Simulation summary

Crystal & Case & Theory & Remark & Result \\
\hline
epsilon-Au₃In & (101) top surface, current along [010], single crystal with fully diffuse surfaces, with the a axis shorter than b & r²SCAN + a Boltzmann size-effect model & not checked against measurements; its bulk resistivity comes from a calculation that missed its lab check & resistivity at 295 K for a film thickness of 5 nm 21.9 uOhm cm; resistivity at 295 K for a film thickness of 10 nm 17.0 uOhm cm; resistivity at 295 K for a film thickness of 20 nm 14.4 uOhm cm \\
gaseous IrI3⁺ & quartet, cation of: iridium triiodide & ωB97X-D3(BJ) & a ground state's spin is unsure & smallest iridium–iodine internuclear separation (central atom to ligand) 2.403 Å; center-to-ligand d_max(Ir–I) 2.437 Å; narrowest I–Ir–I angle 108 deg; largest I–Ir–I bond angle 144 deg \\
HCO* → CH* + O* on Ru/Si-terminated RuSi(110) with the CsCl structure & - & optB88-vdW//rev-vdW-DF2 & not checked against measurements & reaction energy with each species adsorbed separately -0.42 eV \\
amorphous In-Ga-Zn-O (In:Ga:Zn = 1:2:1) & In atom (bonded to 5 O at 2.15 to 2.18 Å), defect-free, quenched sample 4 & HSE06 on r²SCAN geometries & such values missed their lab check, which had only other elements; a learned potential made the glass & C_Q (e²qQ/h) of ¹¹⁵In 251 MHz \\